First-principles data

At the r2SCAN+rVV10//rev-vdW-DF2 level, the decomposition of MoOBr3* into MoBr3* and O* over the Mo/Si-terminated (110) facet of MoSi2 in its tetragonal phase (remark: this method puts whole depositions too far uphill) shows a ΔE of reaction with adsorbates at infinite separation of 0.29 eV. According to DFT-r2SCAN, Cu in an interstitial position (Cu_i) in m-HfO2 (spin magnetic moments of 0 and 1 μB in charge states +3 and +2, respectively) (remark: this method missed its lab check) has a (3+/2+) charge transition level above the VBM of 0.28 eV and a (3+/2+) charge transition level below the CBM of 4.30 eV. At the PBEsol ΔSCF on r2SCAN geometries level, a substitutional F impurity at the O site (F_O) in ZnO (charge +1, atom: Zn with 3 O at 1.92 to 1.93 Å and 1 F at 2.17 Å, 2.2 Å from the defect) (remark: such values missed their lab check, which had only other elements) shows a ΔE_B(Zn 2p) relative to the perfect crystal of 0.90 eV. At the r2SCAN+rVV10 level, one bismuth atom on an unsupported 1H-MoTe2 monolayer with a pair of tellurium vacancies stacked directly above one another in the two faces (remark: not checked against measurements; leaving the opening costs more) shows an activation energy for penetration of the sheet from the site where it lands of 0.68 eV. According to HSE06 on r2SCAN geometries, an O atom (bonded to 1 In, 1 Ga and 1 Zn; 3.78 Å from the defect) at interstitial H (charge +1; as a hydroxyl; nearest metals Ga at 2.4 Å, Zn at 2.5 Å, In at 2.7 Å, Ga at 2.8 Å and In at 3.1 Å) in amorphous InGaZnO4 (remark: such values missed their lab check; a learned potential made the glass) has a ¹⁷O quadrupolar coupling constant C_Q of -5.79 MHz. According to optB88-vdW//rev-vdW-DF2, the loss of fluorine from Al(CH3CH(CH2)CH3)2F* to form Al(CH3CH(CH2)CH3)2* and F* on aluminum-terminated Al3Ta(110) (remark: the same calculation in rev-vdW-DF2 missed its lab check; the top lies below the separated reactants or products) has a transition-state energy relative to the adsorbed reactant of 0.63 eV and a saddle-point energy with respect to the gaseous reactant of -1.34 eV. According to r2SCAN+rVV10, PH3 on Ru(0001) precovered with 0.25 ML O in hcp sites, (2×2) cell (coverage 0.99 per nm², reacted: split into PH2 (on Ru) and H (on Ru), 1 P-H bond opened) (remark: not checked against measurements; other products may be lower) has a reactive adsorption energy from the gas (negative if exothermic) of -2.10 eV. At the LAK on r2SCAN geometries level, an In atom (bonded to 6 O; 3.84 Å from the defect) at an O vacancy holding one H (charge -1; as H on metal; the missing O was bonded to 1 In, 2 Ga and 1 Zn; nearest metals Ga at 1.8 Å, In at 2.0 Å, In at 2.2 Å, Zn at 2.5 Å and In at 3.2 Å) in amorphous indium gallium zinc oxide with an atomic ratio of In:Ga:Zn = 1:2:1 (remark: such values missed their lab check, which had only other elements; a learned potential made the glass; the structure isn't a minimum in HSE06; metals trap two of the electrons, and in HSE06 such forms are almost never as stable as charge +1) shows a ¹¹⁵In quadrupolar coupling constant C_Q of 124 MHz. According to optB88-vdW//rev-vdW-DF2, Ni(acac)2 adsorbed on Al/Ni-terminated NiAl(110) precovered with 1.8 acac per nm² (1.64 nm² cell, acac: acetylacetonate) (remark: the same calculation in rev-vdW-DF2 missed its lab check on clean surfaces) has an E_ads (negative if bound) of -2.05 eV and a change in adsorption energy relative to the clean surface (positive = weaker binding) of -0.02 eV. At the HISS level, germanium dangling bond with two Ge neighbors and one O neighbor, near the interface between Ge(001) and GeO2 (0.9 Å into the Ge from interface 1, total charge -1, reaction: Ge-H + H in a bond of the channel → bare Ge + H2) (remark: one path at one site in one model; the bonds that change differ from those named; not checked against measurements) shows an energy of the initial state relative to the neutral dangling bond alone, H2 in the gas and an electron at the conduction edge of Ge of 0.23 eV, an energy of the transition state relative to the neutral dangling bond alone, H2 in the gas and an electron at the conduction edge of Ge of 1.27 eV and an energy of the final state relative to the neutral dangling bond alone, H2 in the gas and an electron at the conduction edge of Ge of -0.06 eV. According to ωB97M-V/SMD//B3LYP-D4, the second intermediate in the aqueous cleavage of the Si-O bond of Si(OSiH3)2F-OSiH3 (a cluster model of SiO2) by HF with H3O⁺ (3 further explicit waters, etchant at 1 mol/L, its parts already together, associative path; at this point: adduct) has a Wiberg bond order between the central Si and the leaving O of 0.37, an IAO charge on the central Si atom of 1.97 e and an IAO partial charge of the leaving oxygen atom of -0.83 e. At the LC-ωPBE-D3(BJ)/SMD//B3LYP-D4 level, the aqueous cleavage of the Hf-O bond of Hf(OH)3-OAl(OH)2(H2O) (a cluster model of doped or mixed HfO2) by HF with H3O⁺ (microsolvated by 3 additional H2O, c(preassociated etchant) = 1 mol/L, entering ligand first adds to the metal center) (remark: this method missed its lab check; includes the metal's uptake of water; the metal may hold too few waters; forms with a further bridge, which can be much lower, were left out) shows a Gibbs free energy of the reactant complex relative to the separated reactants at 25 °C of -107.9 kJ mol⁻¹, a ΔG of TS1 for Hf-F bond formation at 25 °C with respect to the separate reactants of -64.9 kJ mol⁻¹, a Gibbs free energy of the intermediate (bond intact, new non-water ligand on the metal) relative to the separated reactants at 25 °C of -146.8 kJ mol⁻¹, a Gibbs free energy of TS2 (Hf–O bond cleavage) relative to the separated reactants at 25 °C of -106.1 kJ mol⁻¹ and a Gibbs energy ΔG of the post-reactive complex relative to the reactants at infinite separation (25 °C) of -139.6 kJ mol⁻¹.